{"compound": "interstitial O near the interface of SiO2 on the polar faces of Al0.25Ga0.75N", "system": "5.1 Å into the Al0.25Ga0.75N from interface 2, the N face, (000-1), of Al0.25Ga0.75N against SiO2, bonded to 2 Al + 2 Ga at charge +2, bonded to 3 Al at charge -2", "method": "HSE06", "remark": "one site in one model; shallow levels aren't counted; includes a wider rearrangement of the stack; the defect moves or rebonds away from this site", "stable charge state at the VBM of Al0.25Ga0.75N [e]": 2, "q (EF at Al0.25Ga0.75N CBM) [e]": -2}
{"compound": "N vacancy close to the Al0.25Ga0.75N(0001)/Al2O3 interface", "system": "4.0 Å into the Al0.25Ga0.75N from its (0001) gallium-face interface with Al2O3 (interface 1)", "method": "HISS", "remark": "one site in one model; shallow levels aren't counted", "stable charge state at the VBM of Al0.25Ga0.75N [e]": 3, "q (EF at Al0.25Ga0.75N CBM) [e]": -1}
{"compound": "a Ga vacancy near the interface of Si3N4 on the polar faces of Al0.25Ga0.75N", "system": "3.9 Å into the Al0.25Ga0.75N from interface 2, the N face, (000-1), of Al0.25Ga0.75N against Si3N4, at a site bonded to 4 N", "method": "HISS", "remark": "one site in one model; shallow levels aren't counted; a nearby site is lower; a lower state of another sort isn't counted; the defect moves or rebonds away from this site", "stable charge state at the VBM of Al0.25Ga0.75N [e]": 4, "q (EF at Al0.25Ga0.75N CBM) [e]": -3}